{"formula": "PrEr3S6", "sg": "P2_1/m", "case": "at 300 K", "xc": "r²SCAN", "median free path (heat carriers) [nm]": 40, "median speed (heat carriers) [km/s]": 2.2, "median lifetime (heat carriers) [ps]": 18}